Calculated properties

Crystal & Case & Theory & Remark & Result \\
\hline
gaseous NbO(OMe)2 & name: dimethoxooxoniobium & G0W0@ωB97X-D3(BJ)//ωB97X-D3(BJ) & not checked against measurements & negative of the energy of occupied level 13 relative to vacuum, counted from the highest, degenerate levels grouped 26.5 eV; negative of the energy of occupied level 14 relative to vacuum, counted from the highest, degenerate levels grouped 30.5 eV \\
gaseous Cr(CO)5(N2) & name: pentacarbonyl(dinitrogen)chromium & G0W0@ωB97X-D3(BJ)//ωB97X-D3(BJ) & not checked against measurements & negative of the energy of occupied level 13 relative to vacuum, counted from the highest, degenerate levels grouped 19.3 eV; negative of the energy of occupied level 14 relative to vacuum, counted from the highest, degenerate levels grouped 20.3 eV; negative of the energy of occupied level 15 relative to vacuum, counted from the highest, degenerate levels grouped 34.7 eV; negative of the energy of occupied level 16 relative to vacuum, counted from the highest, degenerate levels grouped 35.0 eV \\
gaseous SiF2(NHMe) & name: difluoro(methylamido)silicon & G0W0@ωB97X-D3(BJ)//ωB97X-D3(BJ) & not checked against measurements & negative of the energy of occupied level 13 relative to vacuum, counted from the highest, degenerate levels grouped 22.7 eV; negative of the energy of occupied level 14 relative to vacuum, counted from the highest, degenerate levels grouped 28.1 eV; negative of the energy of occupied level 15 relative to vacuum, counted from the highest, degenerate levels grouped 37.2 eV \\
gaseous RuFCl2 & name: dichlorofluororuthenium & G0W0@ωB97X-D3(BJ)//ωB97X-D3(BJ) & not checked against measurements & negative of the energy of occupied level 13 relative to vacuum, counted from the highest, degenerate levels grouped 13.7 eV; negative of the energy of occupied level 14 relative to vacuum, counted from the highest, degenerate levels grouped 13.9 eV; negative of the energy of occupied level 15 relative to vacuum, counted from the highest, degenerate levels grouped 13.9 eV; negative of the energy of occupied level 16 relative to vacuum, counted from the highest, degenerate levels grouped 14.5 eV; negative of the energy of occupied level 17 relative to vacuum, counted from the highest, degenerate levels grouped 14.7 eV; negative of the energy of occupied level 18 relative to vacuum, counted from the highest, degenerate levels grouped 15.0 eV \\
gaseous Ir(CO)(N2) & name: carbonyl(dinitrogen)iridium & G0W0@ωB97X-D3(BJ)//ωB97X-D3(BJ) & not checked against measurements & negative of the energy of occupied level 13 relative to vacuum, counted from the highest, degenerate levels grouped 34.7 eV; negative of the energy of occupied level 14 relative to vacuum, counted from the highest, degenerate levels grouped 35.6 eV \\
gaseous MnO(OH)2 & name: dihydroxooxomanganese & G0W0@ωB97X-D3(BJ)//ωB97X-D3(BJ) & not checked against measurements & negative of the energy of occupied level 13 relative to vacuum, counted from the highest, degenerate levels grouped 14.1 eV; negative of the energy of occupied level 14 relative to vacuum, counted from the highest, degenerate levels grouped 14.4 eV; negative of the energy of occupied level 15 relative to vacuum, counted from the highest, degenerate levels grouped 14.8 eV; negative of the energy of occupied level 16 relative to vacuum, counted from the highest, degenerate levels grouped 15.0 eV; negative of the energy of occupied level 17 relative to vacuum, counted from the highest, degenerate levels grouped 17.2 eV; negative of the energy of occupied level 18 relative to vacuum, counted from the highest, degenerate levels grouped 17.3 eV \\
gaseous Co(C2Me2)(CO)2(NO) & name: (2-butyne)dicarbonyl(nitrosyl)cobalt & G0W0@ωB97X-D3(BJ)//ωB97X-D3(BJ) & not checked against measurements; spin-contaminated & negative of the energy of occupied level 13 relative to vacuum, counted from the highest, degenerate levels grouped 14.6 eV; negative of the energy of occupied level 14 relative to vacuum, counted from the highest, degenerate levels grouped 14.6 eV; negative of the energy of occupied level 15 relative to vacuum, counted from the highest, degenerate levels grouped 14.8 eV; negative of the energy of occupied level 16 relative to vacuum, counted from the highest, degenerate levels grouped 14.9 eV; negative of the energy of occupied level 17 relative to vacuum, counted from the highest, degenerate levels grouped 15.0 eV; negative of the energy of occupied level 18 relative to vacuum, counted from the highest, degenerate levels grouped 15.1 eV \\
gaseous SnCl2(NEt2) & name: dichloro(diethylamido)tin & G0W0@ωB97X-D3(BJ)//ωB97X-D3(BJ) & not checked against measurements & negative of the energy of occupied level 13 relative to vacuum, counted from the highest, degenerate levels grouped 14.3 eV; negative of the energy of occupied level 14 relative to vacuum, counted from the highest, degenerate levels grouped 14.5 eV; negative of the energy of occupied level 15 relative to vacuum, counted from the highest, degenerate levels grouped 14.8 eV; negative of the energy of occupied level 16 relative to vacuum, counted from the highest, degenerate levels grouped 15.1 eV; negative of the energy of occupied level 17 relative to vacuum, counted from the highest, degenerate levels grouped 15.2 eV; negative of the energy of occupied level 18 relative to vacuum, counted from the highest, degenerate levels grouped 16.7 eV \\
gaseous Sc(SMe)3 & name: tris(methanethiolato)scandium & G0W0@ωB97X-D3(BJ)//ωB97X-D3(BJ) & not checked against measurements & negative of the energy of occupied level 13 relative to vacuum, counted from the highest, degenerate levels grouped 24.5 eV; negative of the energy of occupied level 14 relative to vacuum, counted from the highest, degenerate levels grouped 38.8 eV \\
gaseous WCl5(OH) & name: pentachloro(hydroxo)tungsten & G0W0@ωB97X-D3(BJ)//ωB97X-D3(BJ) & not checked against measurements & negative of the energy of occupied level 13 relative to vacuum, counted from the highest, degenerate levels grouped 19.2 eV; negative of the energy of occupied level 14 relative to vacuum, counted from the highest, degenerate levels grouped 25.0 eV; negative of the energy of occupied level 15 relative to vacuum, counted from the highest, degenerate levels grouped 25.8 eV; negative of the energy of occupied level 16 relative to vacuum, counted from the highest, degenerate levels grouped 32.1 eV \\
gaseous Fe(CO)3(SMe2) & name: tricarbonyl(dimethyl sulfide)iron & G0W0@ωB97X-D3(BJ)//ωB97X-D3(BJ) & not checked against measurements; a ground state's spin is unsure & negative of the energy of occupied level 13 relative to vacuum, counted from the highest, degenerate levels grouped 15.0 eV; negative of the energy of occupied level 14 relative to vacuum, counted from the highest, degenerate levels grouped 15.1 eV; negative of the energy of occupied level 15 relative to vacuum, counted from the highest, degenerate levels grouped 15.1 eV; negative of the energy of occupied level 16 relative to vacuum, counted from the highest, degenerate levels grouped 15.2 eV; negative of the energy of occupied level 17 relative to vacuum, counted from the highest, degenerate levels grouped 15.3 eV; negative of the energy of occupied level 18 relative to vacuum, counted from the highest, degenerate levels grouped 15.4 eV \\
gaseous Ge(NHMe)4 & name: tetrakis(methylamino)germane & G0W0@ωB97X-D3(BJ)//ωB97X-D3(BJ) & - & negative of the energy of occupied level 13 relative to vacuum, counted from the highest, degenerate levels grouped 17.9 eV \\